SiCl2OC(CH3)(CHC(CH3)(O)) adsorbed on Ni/Si-terminated NiSi(010) (axes b < a < c) | rev-vdW-DF2 | d<sub>min</sub>(C–Si), adsorbate C to surface Si: 2.03 Å | d<sub>min</sub>(O–Si), adsorbate O to surface Si: 1.68 Å | d<sub>min</sub>(C–Ni), adsorbate C to surface Ni: 2.27 Å | shortest Si_ads–Si_surf distance: 2.32 Å | longest C–C bond in the adsorbed species: 1.53 Å | longest C-O bond length in the adsorbate: 1.44 Å
COOH adsorbed on the Si-terminated NiSi<sub>2</sub>(111) surface | rev-vdW-DF2 | d<sub>min</sub>(C–Si), adsorbate C to surface Si: 1.95 Å | longest O-C bond length in the adsorbate: 1.36 Å | O-H bond length of the adsorbed species: 0.98 Å
cyclo[CH(SiCl3)CHCHCHCH] adsorbed on Co/Si-terminated CoSi2(110) | rev-vdW-DF2 | d<sub>min</sub>(C–Si), adsorbate C to surface Si: 1.98 Å | d<sub>min</sub>(C–Co), adsorbate C to surface Co: 2.12 Å | Cl-Si bond length of the adsorbed species: 2.05 Å | Si-C bond length of the adsorbed species: 1.87 Å | longest C–C bond in the adsorbed species: 1.55 Å
CH<sub>2</sub>CHCHCH adspecies on the Si termination of C54 TiSi<sub>2</sub>(111) | rev-vdW-DF2 (remark: the surface itself rearranges) | d<sub>min</sub>(C–Si), adsorbate C to surface Si: 1.89 Å | d<sub>min</sub>(C–Ti), adsorbate C to surface Ti: 2.33 Å | longest C-H bond length in the adsorbate: 1.11 Å | longest C–C bond in the adsorbed species: 1.53 Å